formula & symmetry & system & theory & remark & result \\
\hline
Al2AmS4 & Cccm & - & DFT (r2SCAN) & - & minimum aluminum–sulfur bond distance d$_{min}$ 2.25 angstrom; minimum americium–sulfur bond distance d$_{min}$ 3.08 angstrom \\
CuEuAs & P6$_3$/mmc & - & DFT (r2SCAN) & - & ε$_1$ at 633 nm 17; imaginary permittivity ε″ at 633 nm 10 \\
Zn$_3$SrSb$_3$ & R$\bar{3}$ & - & r2SCAN+rVV10 & - & unscreened plasma energy of the conduction electrons 2.63 eV; lowest of the three principal unscreened plasma energies 1.66 eV; lowest plasmon energy ħω_pl 13.00 eV; solar absorptance at zero transmittance 63 %; VLT (10 nm film) 54 %; width of the hyperbolic region 0.00 eV \\
Ga$_4$Pt$_{13}$La$_6$ & Im$\bar{3}$m & - & DFT (r2SCAN) & metallic, and in good metals electrons carry most of the heat & bulk/shear modulus ratio 3.38; compressional wave velocity 3.84 km/s; S-wave velocity V$_S$ 1.77 km/s; mean sound speed 1.99 km/s; θ$_D$ 218 K; minimum lattice thermal conductivity 0.56 W m⁻¹ K⁻¹ \\
BaCoPuO6 & P-31c & - & r2SCAN+U & - & volume 15.1 Å³ per atom \\
Ti$_2$MnZnO$_6$ & R3 & - & r2SCAN with spin–orbit coupling & - & MCA constant 0.027 MJ/m³; magnetic anisotropy energy (MAE) 0.018 meV per magnetic atom \\
RbHCl2 & R-3m & - & r2SCAN+rVV10 & - & energy offset between the first and second valence bands 0.00 eV \\
YLaB$_{12}$ & Fm$\bar{3}$m & - & DFT (r2SCAN) & - & B 2p orbital occupancy per atom 2.4; centroid of the occupied B 2p PDOS (E$_F$ = 0) -6.03 eV \\
Pt$_5$GeSb & P4/mmm & - & DFT (r2SCAN) & - & Pt 5d projected DOS at the Fermi level (states/eV per Pt atom) 0.39; Ge 4s projected DOS at the Fermi level (states/eV per Ge atom) 0.097; Ge 4p projected DOS at the Fermi level (states/eV per Ge atom) 0.079; Sb 5s projected DOS at the Fermi level (states/eV per Sb atom) 0.095; Sb 5p projected DOS at the Fermi level (states/eV per Sb atom) 0.55 \\
LaAu9Zn3 & C2/m & - & DFT (r2SCAN) & - & imaginary part of the interband dielectric function at 3 eV 7.8; imaginary part of the interband dielectric function at 5 eV 5.5 \\
Al$_4$Mg$_2$Sr$_3$ & C2/m & - & DFT (r2SCAN) & - & intraband plasma frequency 2.91 eV; square root of the mean-square Fermi velocity 4.52 ×10⁵ m/s; product of resistivity and mean free path 28.1 ×10⁻¹⁶ Ω m²; smallest intraband plasma frequency 2.17 eV; plasma frequency along the direction where it is highest 3.27 eV; ρλ along the most favorable axis 22.2 ×10⁻¹⁶ Ω m² \\
Cs3Sc2ZrTe6 & C2/m & - & DFT (r2SCAN) & - & Curie-Weiss temperature θ$_{CW}$ 10 K \\
AuFeO & Cm & - & DFT (r2SCAN) & - & shear modulus G 17.2 GPa; modulus of elasticity in tension 47.0 GPa; Poisson coefficient 0.37; mass density 10.5 g/cc; K 55.6 GPa; elastic anisotropy (universal index) 1.4 \\
IrTi$_2$Hf & Immm & 193Ir Mössbauer parameters & DFT (r2SCAN) & - & Ir IS vs. Ir metal 1.81 mm/s \\
Sn$_2$Au$_4$Y$_3$Si$_2$ & Immm & - & DFT (r2SCAN) & - & average atomic basin volume of yttrium from Bader analysis 16.1 Å^3; average atomic basin volume of gold from Bader analysis 25.0 Å^3; average atomic basin volume of tin from Bader analysis 21.7 Å^3; average atomic basin volume of silicon from Bader analysis 20.3 Å^3 \\
RhAlLi$_2$O$_4$ & C2/m & - & DFT (r2SCAN) & - & volume 8.7 Å³ per atom \\